## AgZr4 (I4/m, tetragonal)
TM results
density of states within about 0.2 eV of the Fermi level: 1.009 states/eV per atom

## MgNbPt2 (P4/mmm), (110) surface, 6.1 Å film
hybrid DFT (HSE06) results
work function: 4.37 eV

## MnYC2 (P6_3/mmc, hexagonal), C-site P (P_C), 1 in 16
hybrid DFT (HSE06) results
remark: doubtful
net spin moment of the cell: 26.5 μB

## Al2InAsSb2 (010) (Imm2, orthorhombic), 6.5 Å film
r2SCAN+rVV10 results
remark: doubtful: it includes the strain energy of another functional's geometry
surface energy: 0.77 J/m²

## Ir4Sc2Mg2B (101) (I4/mmm, tetragonal), 14.0 Å film
DFT (r2SCAN) results
surface energy: 1.63 J/m²

## Sr4Mg2In6Al7Cd (Amm2), middle pair
DFT (PBEsol) results
remark: doubtful
interaction energy of the pair (negative for attraction): 0.057 eV

## Na5BrI4 (I4/mmm, tetragonal), I-site Te (Te_I) (site 2 of 2), 1 in 12
DFT (PBEsol) results
substitution energy: 2.76 eV

## Nb2HfSr3O9 (P4/mmm, tetragonal)
AM05 results
density of states within about 0.4 eV of the Fermi level: 0.171 states/eV per atom

## Pt6Cu8SnPb (P-1)
SevenNet-l3i5 (machine-learned potential) results
energy of formation: -0.11 eV per atom

## V2Nb2SrO11 (Cm, monoclinic), vanadium-site Sn (Sn_V) (site 1 of 2), 1 in 4
r2SCAN+rVV10 results
net spin moment of the cell: 1 μB
largest spin moment on one atom: 0.812 μB

## Mg3Zr2 (R-3m), Cd substituting for Mg (next to 9 Mg and 3 Zr), 3.7% Cd
MS1 results
density of states within about 0.4 eV of the Fermi level: 0.734 states/eV per atom

## AlGaSiO5 (Cmc21)
evGW@r2SCAN results
theoretical band gap: 7.54 eV

## AgRhMg5 (P4/mmm, tetragonal), neutral Mg vacancy defect (Vac_Mg) (11-fold site), 28-atom cell, from the pure elements
DFT (PBEsol) results
defect formation energy: 0.57 eV

## Zn4AgBa5 (110) (P4/mmm, tetragonal), 11.3 Å film
DFT (r2SCAN) results
mean distance to the nearest neighbour: 3.356 Å
distance between the film's outermost nuclei: 8.845 Å
shortest distance between two atoms: 3.320 Å

## Ga5SnP2As2Sb2 (P1), close pair
OFR2 results
remark: doubtful: it includes the strain energy of another functional's geometry
interaction energy of the pair (negative for attraction): -0.284 eV

## Ga2Co4Mn2C (101) (I4/mmm, tetragonal), 12.6 Å film
PET-OMat-S (machine-learned potential) results
surface energy: 1.78 J/m²

## CdZnSn2As4 (I-4)
PET-MAD-S 1.6 (machine-learned potential) results
elastic constant C44: 37.11 GPa
Poisson's ratio (Hill average): 0.291
longitudinal speed of sound in a polycrystal: 4.069 km/s
transverse speed of sound in a polycrystal: 2.208 km/s
elastic Debye temperature: 245.1 K

## CuPt3Mn (110) (Cmcm, orthorhombic), 7.6 Å film
r2SCAN+rVV10 results
remark: not the ground state; doubtful: it includes the strain energy of another functional's geometry
surface energy: 2.47 J/m²

## AlGa3P3Sb (11-20) (R3m, rhombohedral), 4.0 Å film
DFT (r2SCAN) results
electron affinity: 3.62 eV

## AlFe2Ti (P4/mmm, tetragonal), neutral interstitial O atom (O_i), 32-atom cell, from the pure elements
SOGGA11 results
remark: doubtful: it includes the strain energy of another functional's geometry
defect formation energy: -0.81 eV

## CaBa5 (110) (P4/mmm, tetragonal), 10.3 Å film
DFT (r2SCAN) results
density of states within about 0.2 eV of the Fermi level: 1.439 states/eV per atom

## ScFrSe2 (P6_3/mmc, hexagonal)
DFT (r2SCAN) results
volume: 30.1 Å³ per atom

## SrI2 (strontium iodide) (R-3m, rhombohedral), two-dimensional structure, 2 layers
r2SCAN+D4 results
hole mass (harmonic mean over directions): 3.615 m_e

## Au4YMg2Sr (R-3m, rhombohedral), neutral Mg vacancy defect (Vac_Mg), 32-atom cell
DFT (r2SCAN) results
remark: doubtful: a reported test of magnetic order or of stability may not show what is said of it
largest shift of a host atom: 0.959 Å

## SnTi2 (I4/mmm, tetragonal)
DFT (LDA) results
density of states within about 0.2 eV of the Fermi level: 1.005 states/eV per atom
mean Fermi velocity: 1.937 10⁵ m/s

## AuLaOS (Cmme, orthorhombic), neutral La-on-Au antisite defect (La_Au), 32-atom cell, from the pure elements
hybrid DFT (HSE06) results
remark: doubtful: it includes the strain energy of another functional's geometry
defect formation energy: -1.53 eV

## Cu2O3 (copper(III) oxide) (Fdd2, orthorhombic)
SevenNet-l3i5 (machine-learned potential) results
remark: without LO-TO splitting
top optical phonon: 580 cm⁻¹

## AgAu5 (Cmmm, orthorhombic), Ag-site Cu (Cu_Ag), 1 in 6
MACE-MPA-0 (machine-learned potential) results
substitution energy: 0.16 eV

## Zn2GaPN4 (I-4), (100) surface, 8.9 Å film
DFT (r2SCAN) results
electron affinity: 5.35 eV

## BiIn2Te (001) (Cmcm, orthorhombic), 12.3 Å film
DFT (PBEsol) results
surface energy: 0.23 J/m²

## Ni2Mn, (001) slab, about 11 Å thick ({100} on the underlying cubic axes), with Pd for the outermost Mn
BEEF-vdW results
work function: 5.19 eV

## Ni4Co2Fe3Mn3 (P4mm, tetragonal), Ni-site Pt (Pt_Ni) (site 1 of 4), 25% Pt
DFT (PBEsol) results
density of states within about 0.4 eV of the Fermi level: 1.211 states/eV per atom
spin polarisation near the Fermi level: 12.79 %
largest spin moment on one atom: 2.605 μB